Relaxed structures from a DFT study of interstitial Au at the 90° Shockley partial in Si (Fd-3m)

They can include metastable forms and reference structures, such as a clean host or a free molecule. Learned potentials proposed many of the starting structures, and made any amorphous part.

The defect in the dipole's cell (AuSi576, charge +1), relaxed in r2SCAN:
577
Lattice="18.8433 -18.9121 -0.0004 21.0148 18.9121 -0.0003 0 0 15.3992" pbc="T T T"
Si 16.455 -12.988 0.039
Si 23.083 -12.99 0.042
Si 18.671 -12.201 0.035
Si 25.255 -12.157 0.038
Si 11.928 -9.852 0.026
Si 7.477 -6.649 0.045
Si 9.708 -5.786 0.042
Si 30.663 3.421 0.003
Si 30.697 5.827 0.011
Si 32.939 6.657 0.034
Si 26.253 9.063 0.001
Si 28.49 9.866 0.026
Si 15.173 12.173 0.024
Si 21.763 12.205 0.027
Si 17.364 12.959 0.009
Si 23.976 12.997 0.04
Si 17.297 15.3 0.032
Si 21.01 -16.15 0.091
Si 16.554 -15.347 0.076
Si 9.699 -3.37 0.063
Si 5.076 -2.745 0.099
Si 38.06 -0.42 0.124
Si 35.818 0.41 0.142
Si 35.355 2.751 0.086
Si 8.647 2.9 0.126
Si 4.342 3.57 0.096
Si 23.883 15.357 0.078
Si 19.464 16.135 0.066
Si 2.495 0.406 0.175
Si 4.75 -0.39 0.251
Si 9.094 0.622 0.527
Au 33.014 -0.052 0.755
Si 11.361 0.63 1.423
Si 29.038 -0.466 1.682
Si 15.741 -0.397 1.695
Si 13.15 -3.474 1.823
Si 19.888 -3.55 1.839
Si 26.474 -3.542 1.841
Si 28.705 -2.825 1.843
Si 15.449 -2.743 1.823
Si 22.121 -2.741 1.84
Si 22.365 -0.388 1.797
Si 18.001 0.393 1.766
Si 24.605 0.416 1.777
Si 18.279 2.742 1.822
Si 11.775 2.912 1.784
Si 20.514 3.547 1.84
Si 13.989 3.596 1.805
Si 14.051 5.935 1.844
Si 15.274 -9.866 1.923
Si 21.951 -9.837 1.92
Si 28.524 -9.789 1.87
Si 17.51 -9.073 1.915
Si 24.149 -9.025 1.913
Si 30.744 -6.781 1.871
Si 17.548 -6.705 1.877
Si 24.175 -6.676 1.881
Si 13.085 -5.855 1.876
Si 19.782 -5.91 1.874
Si 26.385 -5.893 1.863
Si 32.905 -5.91 1.929
Si 24.944 2.757 1.851
Si 27.241 3.502 1.861
Si 20.628 5.905 1.872
Si 27.322 5.878 1.896
Si 29.582 6.638 1.95
Si 16.257 6.701 1.866
Si 22.859 6.7 1.885
Si 9.688 6.805 1.862
Si 16.282 9.046 1.9
Si 22.899 9.062 1.916
Si 11.911 9.813 1.87
Si 18.481 9.842 1.911
Si 25.129 9.85 1.93
Si 18.453 12.193 1.947
Si 17.696 -16.142 2.005
Si 19.894 -15.347 2.007
Si 13.041 -13.084 1.965
Si 19.788 -12.991 1.965
Si 15.281 -12.25 1.955
Si 21.987 -12.193 1.961
Si 10.812 -9.026 1.951
Si 10.828 -6.621 1.954
Si 6.322 -5.883 1.975
Si 6.252 -3.511 2.011
Si 32.853 -3.543 1.961
Si 35.084 -2.872 1.986
Si 8.472 -2.647 2.023
Si 31.731 2.701 2.004
Si 5.442 2.772 2.03
Si 34.074 3.418 1.99
Si 7.57 3.665 2.038
Si 7.51 5.997 1.968
Si 29.605 9.041 1.951
Si 25.112 12.219 1.96
Si 20.65 12.99 1.958
Si 20.554 15.344 2
Si 22.746 16.149 2.01
Si 34.903 -0.564 2.095
Si 1.426 -0.403 2.092
Si 39.031 0.412 2.08
Si 5.815 0.425 2.199
Si 31.203 0.392 2.304
Si 8.093 -0.309 2.386
Si 12.376 -0.304 3.418
Si 27.872 0.342 3.599
Si 14.669 0.405 3.596
Si 12.028 -2.646 3.739
Si 19.063 -0.403 3.706
Si 25.632 -0.401 3.695
Si 21.309 0.409 3.727
Si 14.994 2.749 3.722
Si 17.216 3.537 3.75
Si 10.774 3.762 3.734
Si 18.63 -9.85 3.844
Si 25.226 -9.821 3.841
Si 14.163 -9.055 3.843
Si 20.846 -9.055 3.838
Si 27.423 -9.045 3.797
Si 14.195 -6.672 3.805
Si 20.875 -6.697 3.803
Si 27.424 -6.725 3.787
Si 29.644 -6.051 3.784
Si 16.449 -5.907 3.797
Si 23.089 -5.894 3.799
Si 29.657 -3.745 3.773
Si 16.548 -3.543 3.755
Si 23.186 -3.541 3.766
Si 18.807 -2.755 3.761
Si 25.404 -2.751 3.756
Si 28.321 2.679 3.804
Si 21.593 2.759 3.767
Si 23.85 3.556 3.78
Si 17.322 5.893 3.785
Si 23.961 5.916 3.81
Si 10.779 6.067 3.775
Si 12.998 6.74 3.774
Si 19.537 6.692 3.8
Si 26.213 6.687 3.826
Si 19.575 9.049 3.833
Si 13.001 9.059 3.795
Si 21.789 9.845 3.846
Si 15.191 9.851 3.817
Si 15.156 12.193 3.848
Si 21.01 -16.151 3.938
Si 16.529 -15.36 3.912
Si 16.441 -13 3.882
Si 23.084 -12.989 3.891
Si 18.66 -12.21 3.88
Si 25.256 -12.154 3.886
Si 11.925 -9.855 3.872
Si 7.478 -6.652 3.894
Si 9.709 -5.787 3.891
Si 9.701 -3.371 3.912
Si 31.772 -2.841 3.942
Si 5.077 -2.746 3.947
Si 35.317 2.751 3.919
Si 4.343 3.571 3.943
Si 30.684 5.84 3.91
Si 32.933 6.654 3.889
Si 26.252 9.065 3.853
Si 28.492 9.863 3.878
Si 21.763 12.204 3.879
Si 17.352 12.962 3.886
Si 23.976 12.996 3.89
Si 17.271 15.3 3.949
Si 23.883 15.356 3.928
Si 19.431 16.151 3.924
Si 37.929 -0.407 3.988
Si 2.494 0.406 4.021
Si 8.649 2.9 3.975
Si 30.639 3.441 3.953
Si 4.75 -0.391 4.097
Si 35.642 0.403 4.067
Si 31.183 -0.61 4.446
Si 9.098 0.623 4.375
Si 11.364 0.631 5.272
Si 28.967 -0.641 5.394
Si 15.739 -0.397 5.55
Si 17.998 0.392 5.625
Si 24.619 0.416 5.64
Si 11.775 2.913 5.633
Si 28.52 -9.792 5.72
Si 30.737 -6.784 5.717
Si 17.556 -6.694 5.727
Si 24.152 -6.704 5.728
Si 13.086 -5.856 5.726
Si 19.789 -5.903 5.725
Si 26.356 -5.94 5.71
Si 26.403 -3.608 5.686
Si 13.15 -3.475 5.673
Si 19.894 -3.545 5.691
Si 28.61 -2.93 5.672
Si 15.448 -2.743 5.674
Si 22.129 -2.739 5.691
Si 22.375 -0.388 5.654
Si 18.278 2.741 5.673
Si 24.938 2.76 5.709
Si 20.513 3.547 5.695
Si 27.229 3.508 5.73
Si 13.989 3.597 5.655
Si 14.051 5.935 5.694
Si 20.627 5.905 5.723
Si 16.254 6.707 5.709
Si 22.858 6.7 5.739
Si 9.687 6.804 5.711
Si 16.277 9.054 5.738
Si 11.904 9.811 5.718
Si 17.683 -16.147 5.843
Si 19.884 -15.352 5.849
Si 13.085 -13.013 5.818
Si 19.78 -12.997 5.81
Si 15.314 -12.21 5.804
Si 21.979 -12.202 5.808
Si 15.292 -9.84 5.772
Si 21.94 -9.849 5.768
Si 17.523 -9.057 5.764
Si 10.812 -9.026 5.801
Si 24.136 -9.044 5.762
Si 10.829 -6.621 5.804
Si 32.914 -5.973 5.79
Si 6.323 -5.883 5.824
Si 32.859 -3.639 5.843
Si 34.167 3.529 5.847
Si 27.319 5.883 5.755
Si 7.509 5.997 5.817
Si 29.574 6.656 5.825
Si 22.9 9.061 5.768
Si 29.602 9.053 5.812
Si 18.482 9.836 5.763
Si 25.13 9.849 5.782
Si 18.453 12.184 5.804
Si 25.113 12.219 5.81
Si 20.645 12.997 5.804
Si 20.548 15.354 5.844
Si 6.255 -3.512 5.859
Si 34.994 -2.772 5.857
Si 8.474 -2.647 5.872
Si 1.414 -0.403 5.926
Si 39.013 0.406 5.906
Si 31.938 2.686 5.864
Si 5.443 2.772 5.877
Si 7.57 3.666 5.886
Si 22.743 16.151 5.855
Si 34.594 -0.431 6.01
Si 5.822 0.426 6.041
Si 8.097 -0.309 6.232
Si 32.319 0.352 6.21
Si 12.373 -0.304 7.269
Si 28.025 0.316 7.385
Si 14.665 0.405 7.448
Si 25.736 -0.397 7.516
Si 27.421 -9.047 7.649
Si 27.423 -6.728 7.638
Si 29.644 -6.052 7.635
Si 16.452 -5.903 7.647
Si 29.646 -3.748 7.612
Si 16.55 -3.54 7.606
Si 23.196 -3.532 7.621
Si 18.811 -2.753 7.613
Si 25.417 -2.743 7.607
Si 12.028 -2.646 7.589
Si 19.073 -0.401 7.561
Si 21.325 0.407 7.587
Si 14.992 2.749 7.572
Si 28.384 2.663 7.623
Si 21.595 2.757 7.621
Si 17.213 3.537 7.597
Si 23.851 3.552 7.638
Si 10.773 3.762 7.584
Si 17.32 5.893 7.629
Si 10.778 6.067 7.625
Si 12.996 6.743 7.624
Si 13 9.063 7.644
Si 16.457 -12.987 7.733
Si 23.083 -12.989 7.738
Si 18.672 -12.201 7.73
Si 25.256 -12.156 7.735
Si 11.929 -9.845 7.725
Si 18.638 -9.841 7.694
Si 25.224 -9.823 7.691
Si 14.169 -9.048 7.693
Si 20.853 -9.049 7.689
Si 14.198 -6.667 7.656
Si 20.882 -6.691 7.654
Si 7.476 -6.645 7.747
Si 23.096 -5.888 7.65
Si 9.709 -5.786 7.741
Si 30.712 5.808 7.745
Si 23.962 5.914 7.664
Si 19.536 6.69 7.651
Si 26.213 6.685 7.683
Si 32.946 6.668 7.74
Si 19.576 9.045 7.682
Si 26.253 9.065 7.707
Si 15.199 9.832 7.671
Si 21.787 9.847 7.693
Si 28.489 9.873 7.733
Si 15.174 12.166 7.704
Si 21.763 12.207 7.723
Si 17.35 12.991 7.723
Si 23.976 12.999 7.736
Si 21.01 -16.15 7.78
Si 16.558 -15.347 7.766
Si 9.701 -3.37 7.762
Si 31.777 -2.879 7.785
Si 5.078 -2.745 7.793
Si 37.963 -0.398 7.84
Si 2.502 0.408 7.85
Si 35.36 2.761 7.775
Si 8.647 2.901 7.825
Si 30.717 3.391 7.765
Si 4.342 3.571 7.789
Si 17.261 15.343 7.767
Si 23.885 15.358 7.772
Si 19.435 16.157 7.772
Si 4.754 -0.389 7.934
Si 35.706 0.406 7.881
Si 31.347 -0.603 8.219
Si 9.094 0.623 8.225
Si 11.36 0.63 9.122
Si 29.104 -0.606 9.224
Si 15.739 -0.396 9.4
Si 26.439 -3.577 9.535
Si 13.15 -3.472 9.523
Si 19.9 -3.54 9.542
Si 28.658 -2.89 9.519
Si 15.449 -2.742 9.524
Si 22.136 -2.735 9.542
Si 22.426 -0.388 9.5
Si 17.998 0.395 9.474
Si 24.698 0.403 9.476
Si 18.274 2.745 9.523
Si 11.773 2.912 9.483
Si 20.509 3.546 9.544
Si 13.987 3.597 9.505
Si 14.05 5.935 9.544
Si 15.297 -9.834 9.622
Si 21.95 -9.839 9.618
Si 28.519 -9.794 9.571
Si 17.529 -9.052 9.614
Si 24.145 -9.032 9.612
Si 30.738 -6.782 9.57
Si 17.561 -6.689 9.577
Si 24.167 -6.689 9.579
Si 32.925 -5.995 9.636
Si 13.087 -5.852 9.576
Si 19.793 -5.899 9.575
Si 26.373 -5.917 9.56
Si 24.97 2.751 9.55
Si 27.271 3.48 9.561
Si 20.625 5.903 9.573
Si 27.336 5.864 9.598
Si 16.258 6.694 9.558
Si 22.855 6.702 9.587
Si 9.685 6.802 9.562
Si 16.287 9.034 9.586
Si 22.898 9.064 9.616
Si 11.903 9.813 9.57
Si 18.482 9.842 9.606
Si 25.127 9.854 9.63
Si 18.456 12.195 9.637
Si 17.71 -16.137 9.694
Si 19.904 -15.342 9.7
Si 13.097 -13.007 9.666
Si 19.792 -12.987 9.66
Si 15.324 -12.204 9.654
Si 21.989 -12.193 9.658
Si 10.815 -9.02 9.652
Si 10.83 -6.617 9.655
Si 6.321 -5.877 9.674
Si 32.879 -3.665 9.674
Si 6.253 -3.507 9.708
Si 35.009 -2.769 9.697
Si 8.473 -2.646 9.721
Si 39.078 0.42 9.73
Si 31.972 2.668 9.711
Si 5.438 2.772 9.727
Si 34.191 3.534 9.691
Si 7.566 3.664 9.736
Si 7.506 5.996 9.667
Si 29.59 6.645 9.654
Si 29.608 9.047 9.653
Si 25.111 12.223 9.658
Si 20.652 12.995 9.65
Si 20.558 15.349 9.683
Si 22.751 16.151 9.701
Si 1.453 -0.399 9.765
Si 34.68 -0.418 9.836
Si 5.814 0.425 9.89
Si 32.418 0.336 10.033
Si 8.092 -0.309 10.082
Si 12.371 -0.303 11.119
Si 28.138 0.303 11.271
Si 14.662 0.406 11.296
Si 12.026 -2.645 11.439
Si 19.084 -0.4 11.403
Si 25.803 -0.392 11.381
Si 21.343 0.405 11.421
Si 14.991 2.749 11.422
Si 10.77 3.76 11.434
Si 18.644 -9.834 11.544
Si 25.228 -9.818 11.542
Si 14.173 -9.043 11.543
Si 20.858 -9.043 11.539
Si 27.424 -9.039 11.499
Si 14.201 -6.663 11.506
Si 20.888 -6.685 11.504
Si 27.429 -6.717 11.489
Si 29.648 -6.034 11.487
Si 16.455 -5.9 11.497
Si 23.103 -5.881 11.499
Si 29.663 -3.723 11.471
Si 16.553 -3.538 11.456
Si 23.209 -3.525 11.468
Si 18.814 -2.75 11.462
Si 25.432 -2.731 11.454
Si 28.408 2.663 11.482
Si 21.601 2.757 11.463
Si 17.212 3.54 11.451
Si 23.859 3.55 11.471
Si 17.319 5.896 11.486
Si 23.964 5.913 11.505
Si 10.777 6.065 11.475
Si 12.995 6.741 11.474
Si 19.535 6.691 11.498
Si 26.216 6.685 11.516
Si 19.576 9.046 11.527
Si 13.001 9.061 11.494
Si 26.253 9.065 11.549
Si 15.207 9.81 11.514
Si 21.788 9.847 11.543
Si 15.191 12.135 11.54
Si 21.012 -16.147 11.637
Si 16.58 -15.335 11.615
Si 16.469 -12.977 11.583
Si 23.085 -12.986 11.591
Si 18.682 -12.193 11.581
Si 25.257 -12.152 11.587
Si 11.934 -9.84 11.575
Si 7.476 -6.645 11.593
Si 9.708 -5.785 11.591
Si 9.699 -3.369 11.613
Si 31.823 -2.912 11.617
Si 5.08 -2.744 11.645
Si 35.389 2.773 11.615
Si 30.73 3.415 11.587
Si 4.344 3.573 11.643
Si 30.72 5.824 11.583
Si 32.956 6.675 11.587
Si 28.489 9.872 11.574
Si 21.765 12.205 11.572
Si 17.36 12.978 11.565
Si 23.977 12.999 11.587
Si 17.28 15.33 11.598
Si 23.887 15.358 11.621
Si 19.451 16.15 11.611
Si 38.051 -0.397 11.654
Si 2.506 0.409 11.708
Si 35.843 0.433 11.656
Si 8.644 2.9 11.675
Si 4.756 -0.389 11.793
Si 31.401 -0.634 12
Si 9.09 0.622 12.076
Si 11.357 0.63 12.973
Si 29.12 -0.603 13.232
Si 15.739 -0.397 13.245
Si 22.428 -0.386 13.341
Si 18 0.394 13.314
Si 24.696 0.407 13.314
Si 11.772 2.912 13.333
Si 28.519 -9.793 13.42
Si 30.737 -6.779 13.42
Si 17.563 -6.687 13.428
Si 24.166 -6.688 13.43
Si 13.086 -5.854 13.426
Si 19.797 -5.897 13.425
Si 26.371 -5.914 13.413
Si 26.429 -3.572 13.39
Si 13.149 -3.473 13.373
Si 19.905 -3.538 13.391
Si 28.649 -2.903 13.391
Si 15.448 -2.742 13.373
Si 22.144 -2.734 13.392
Si 18.279 2.743 13.371
Si 24.959 2.756 13.391
Si 20.515 3.548 13.389
Si 27.249 3.5 13.389
Si 13.986 3.597 13.355
Si 14.05 5.935 13.394
Si 20.627 5.906 13.421
Si 27.327 5.878 13.436
Si 16.255 6.703 13.416
Si 22.858 6.7 13.433
Si 9.686 6.802 13.412
Si 11.903 9.815 13.419
Si 13.11 -12.994 13.516
Si 19.788 -12.989 13.514
Si 15.334 -12.195 13.504
Si 21.986 -12.194 13.511
Si 15.301 -9.828 13.473
Si 21.948 -9.84 13.47
Si 10.814 -9.023 13.501
Si 17.532 -9.048 13.465
Si 24.144 -9.032 13.463
Si 10.829 -6.619 13.505
Si 32.945 -6.042 13.469
Si 6.321 -5.881 13.524
Si 32.917 -3.731 13.484
Si 35.03 -2.796 13.527
Si 31.985 2.736 13.524
Si 34.216 3.551 13.536
Si 7.507 5.996 13.518
Si 29.58 6.657 13.487
Si 16.282 9.047 13.45
Si 22.899 9.062 13.465
Si 29.604 9.054 13.496
Si 18.485 9.833 13.455
Si 25.129 9.85 13.478
Si 18.461 12.181 13.481
Si 25.111 12.22 13.509
Si 20.654 12.991 13.501
Si 20.564 15.345 13.529
Si 17.7 -16.139 13.554
Si 19.898 -15.345 13.556
Si 6.251 -3.51 13.56
Si 8.471 -2.646 13.573
Si 1.456 -0.401 13.63
Si 34.841 -0.427 13.572
Si 39.078 0.418 13.591
Si 32.667 0.464 13.63
Si 5.44 2.772 13.58
Si 7.568 3.665 13.588
Si 22.756 16.15 13.553
Si 5.812 0.426 13.747
Si 8.09 -0.309 13.936
Si 31.019 -0.753 14.874
Si 12.373 -0.304 14.967
Si 27.987 0.345 15.145
Si 14.666 0.405 15.144
Si 19.074 -0.401 15.245
Si 27.417 -9.051 15.349
Si 27.414 -6.732 15.34
Si 29.631 -6.068 15.346
Si 16.45 -5.905 15.346
Si 29.641 -3.767 15.329
Si 16.549 -3.541 15.304
Si 23.204 -3.529 15.324
Si 31.789 -2.939 15.341
Si 18.81 -2.753 15.308
Si 25.425 -2.73 15.317
Si 12.027 -2.646 15.289
Si 25.708 -0.383 15.266
Si 21.327 0.407 15.258
Si 14.993 2.749 15.271
Si 28.343 2.689 15.316
Si 21.599 2.758 15.312
Si 17.215 3.538 15.299
Si 23.857 3.551 15.321
Si 10.772 3.762 15.284
Si 17.321 5.894 15.336
Si 10.778 6.067 15.324
Si 12.997 6.742 15.323
Si 19.537 6.693 15.349
Si 13.002 9.063 15.343
Si 18.638 -9.842 15.396
Si 25.222 -9.824 15.393
Si 14.166 -9.052 15.393
Si 20.853 -9.047 15.39
Si 14.197 -6.67 15.356
Si 20.884 -6.69 15.355
Si 23.099 -5.884 15.352
Si 23.964 5.913 15.355
Si 26.216 6.683 15.368
Si 19.575 9.049 15.381
Si 15.199 9.837 15.383
Si 21.788 9.846 15.394
